First-principles data

transition-state theory on RPBE with r2SCAN+rVV10's prefactor predicts that a single Ir atom adsorbed on the Ru(0001) surface at a biaxial tensile strain of 3% (remark: not checked against measurements) has a rate per path of hopping in the easiest direction (25 °C) of 22 s⁻¹, a rate per path of hopping in the easiest direction (100 °C) of 3700 s⁻¹, a rate per path of hopping in the easiest direction (250 °C) of 1.3e+06 s⁻¹ and a rate per path of hopping in the easiest direction (400 °C) of 3.3e+07 s⁻¹.
transition-state theory on r2SCAN+rVV10 with RPBE's prefactor predicts that a single Co adatom on one layer of pseudomorphic Ni on Co(0001) (remark: not checked against measurements; the added element's arrangement is assumed; only a scale, as the barrier is under 3 kT) has a rate per path of hopping in the easiest direction (25 °C) of 4e+11 s⁻¹, a rate per path of hopping in the easiest direction (100 °C) of 5.8e+11 s⁻¹, a rate per path of hopping in the easiest direction (250 °C) of 8.8e+11 s⁻¹ and a rate per path of hopping in the easiest direction (400 °C) of 1.1e+12 s⁻¹.
transition-state theory on PBEsol gives Cu on Ta(110)-supported pseudomorphic bilayer Ti (one adatom) (remark: not checked against measurements; the added element's arrangement is assumed) a rate per path of hopping in the easiest direction (25 °C) of 1.1e+08 s⁻¹, a rate per path of hopping in the easiest direction (100 °C) of 7.6e+08 s⁻¹, a rate per path of hopping in the easiest direction (250 °C) of 7.1e+09 s⁻¹ and a rate per path of hopping in the easiest direction (400 °C) of 2.4e+10 s⁻¹.
transition-state theory on RPBE with r2SCAN+rVV10's prefactor predicts that the Mo monomer on a monolayer of Pt strained pseudomorphically to W(110) (remark: not checked against measurements; functionals disagree on its spin; the added element's arrangement is assumed) has a rate per path of hopping in the easiest direction (25 °C) of 160 s⁻¹, a rate per path of hopping in the easiest direction (100 °C) of 21000 s⁻¹, a rate per path of hopping in the easiest direction (250 °C) of 5.3e+06 s⁻¹ and a rate per path of hopping in the easiest direction (400 °C) of 1.1e+08 s⁻¹.
transition-state theory on r2SCAN+rVV10 gives a single C adatom on the Al(111) surface (remark: this method missed its lab check on barriers; the prefactor is assumed, and may be tenfold off) a rate per path of hopping in the easiest direction (25 °C) of 190 s⁻¹, a rate per path of hopping in the easiest direction (100 °C) of 31000 s⁻¹, a rate per path of hopping in the easiest direction (250 °C) of 1.1e+07 s⁻¹ and a rate per path of hopping in the easiest direction (400 °C) of 3.1e+08 s⁻¹.
transition-state theory on r2SCAN+rVV10 predicts that a single Mo adatom on one layer of pseudomorphic Ta on Mo(110) (remark: not checked against measurements; the added element's arrangement is assumed) has a rate per path of hopping in the easiest direction (25 °C) of 51000 s⁻¹, a rate per path of hopping in the easiest direction (100 °C) of 1.8e+06 s⁻¹, a rate per path of hopping in the easiest direction (250 °C) of 1e+08 s⁻¹ and a rate per path of hopping in the easiest direction (400 °C) of 9.4e+08 s⁻¹.
transition-state theory on rev-vdW-DF2 gives Au_1 on monolayer WSe2 (remark: the same calculation in r2SCAN+rVV10 missed its lab check on barriers; the prefactor is assumed, and may be tenfold off; only a scale, as the barrier is under 3 kT) a rate per path of hopping in the easiest direction (25 °C) of 9.6e+11 s⁻¹, a rate per path of hopping in the easiest direction (100 °C) of 1.7e+12 s⁻¹, a rate per path of hopping in the easiest direction (250 °C) of 3.8e+12 s⁻¹ and a rate per path of hopping in the easiest direction (400 °C) of 6.1e+12 s⁻¹.
transition-state theory on r2SCAN+rVV10 with rev-vdW-DF2's prefactor gives a single Si adatom on bare TiN(111), ending in Ti (remark: this method missed its lab check on barriers; the program warned about an electronic state; the slab's magnetism may be an artefact) a rate per path of hopping in the easiest direction (25 °C) of 2.8e+08 s⁻¹, a rate per path of hopping in the easiest direction (100 °C) of 1.9e+09 s⁻¹, a rate per path of hopping in the easiest direction (250 °C) of 1.8e+10 s⁻¹ and a rate per path of hopping in the easiest direction (400 °C) of 6e+10 s⁻¹.
transition-state theory on RPBE with PBEsol's prefactor predicts that a single Rh adatom on the Rh_0.75Sb_0.25 surface alloy on Rh(111) (alloyed in the top layer only) (remark: not checked against measurements; the added element's arrangement is assumed) has a rate per path of hopping in the easiest direction (25 °C) of 9.3e+09 s⁻¹ and a rate per path of hopping in the easiest direction (100 °C) of 2.7e+10 s⁻¹.
transition-state theory on RPBE with r2SCAN+rVV10's prefactor predicts that a single Cu adatom on bare CoSi2(111), ending in a Si-Co-Si trilayer (remark: the same calculation in r2SCAN+rVV10 missed its lab check on barriers) has a rate per path of hopping in the easiest direction (25 °C) of 0.0054 s⁻¹, a rate per path of hopping in the easiest direction (100 °C) of 6.5 s⁻¹, a rate per path of hopping in the easiest direction (250 °C) of 21000 s⁻¹ and a rate per path of hopping in the easiest direction (400 °C) of 1.9e+06 s⁻¹.
transition-state theory on r2SCAN+rVV10 gives a single Ru adatom on Cu(100) under 1.5% of biaxial compression (remark: not checked against measurements) a rate per path of hopping in the easiest direction (25 °C) of 6.5 s⁻¹, a rate per path of hopping in the easiest direction (100 °C) of 1500 s⁻¹, a rate per path of hopping in the easiest direction (250 °C) of 750000 s⁻¹ and a rate per path of hopping in the easiest direction (400 °C) of 2.3e+07 s⁻¹.
transition-state theory on rev-vdW-DF2 with r2SCAN+rVV10's prefactor predicts that an isolated Co adatom on the bare AlN(10-10) surface (remark: the same calculation in r2SCAN+rVV10 missed its lab check on barriers; assumes that the spin changes freely along the path; functionals disagree on its spin) has a rate per path of hopping in the easiest direction (25 °C) of 38000 s⁻¹, a rate per path of hopping in the easiest direction (100 °C) of 1.4e+06 s⁻¹, a rate per path of hopping in the easiest direction (250 °C) of 8.8e+07 s⁻¹ and a rate per path of hopping in the easiest direction (400 °C) of 8.7e+08 s⁻¹.
transition-state theory on RPBE with PBEsol's prefactor gives a single F adatom on the Ti(0001) surface (remark: the same calculation in r2SCAN+rVV10 missed its lab check on barriers) a rate per path of hopping in the easiest direction (25 °C) of 1e+07 s⁻¹, a rate per path of hopping in the easiest direction (100 °C) of 1.5e+08 s⁻¹, a rate per path of hopping in the easiest direction (250 °C) of 3e+09 s⁻¹ and a rate per path of hopping in the easiest direction (400 °C) of 1.6e+10 s⁻¹.
transition-state theory on r2SCAN+rVV10 gives a single Co adatom on bare α-quartz SiO2(0001), closed by siloxane bridges (remark: this method missed its lab check on barriers; a lower route may have been missed; only a scale, as the barrier is under 3 kT) a rate per path of hopping in the easiest direction (250 °C) of 1.6e+11 s⁻¹ and a rate per path of hopping in the easiest direction (400 °C) of 3.1e+11 s⁻¹.
transition-state theory on HSE06//r2SCAN+rVV10 with r2SCAN+rVV10's prefactor gives a single Mo adatom on monolayer MoS2 under 3% of biaxial tension (remark: the same calculation in r2SCAN+rVV10 missed its lab check on barriers; assumes that the spin changes freely along the path) a rate per path of hopping in the easiest direction (25 °C) of 3.9e-11 s⁻¹, a rate per path of hopping in the easiest direction (100 °C) of 2.8e-06 s⁻¹, a rate per path of hopping in the easiest direction (250 °C) of 0.96 s⁻¹ and a rate per path of hopping in the easiest direction (400 °C) of 1100 s⁻¹.
transition-state theory on PBEsol predicts that a single Cu adatom on the Ir(110) surface (remark: the same calculation in r2SCAN+rVV10 missed its lab check on barriers) has a rate per path of hopping in the easiest direction (25 °C) of 16 s⁻¹, a rate per path of hopping in the easiest direction (100 °C) of 2900 s⁻¹, a rate per path of hopping in the easiest direction (250 °C) of 1.1e+06 s⁻¹ and a rate per path of hopping in the easiest direction (400 °C) of 2.9e+07 s⁻¹.